InGaZnO4 (amorphous), Zn atom (bonded to 4 O; 2.64 Å from the defect) at interstitial H (charge -1; as a hydroxyl; nearest metals Ga at 2.5 Å, Ga at 2.5 Å, Zn at 2.6 Å, Zn at 3.0 Å and In at 3.3 Å) | r2SCAN meta-GGA (remark: not checked against measurements; a learned potential made the glass; it may ionize in a larger cell; metals trap two of the electrons, and in HSE06 such forms are almost never as stable as charge +1; includes a lasting rearrangement of the glass; without the cell's charged background, about 0.2 eV higher per unit of positive charge; with the core hole its sign may differ) | initial-state Zn 1s core-level binding energy shift relative to the Zn average in the defect-free film -0.41 eV | defect-induced initial-state shift in the Zn 1s binding energy of the same atom -0.78 eV